Hf2ZrS6 (Cm) by AM05 (remark: doubtful: it includes the strain energy of another functional's geometry) → formation energy referenced to the C2/m phases of ZrS2 and HfS2 0.134 meV atom⁻¹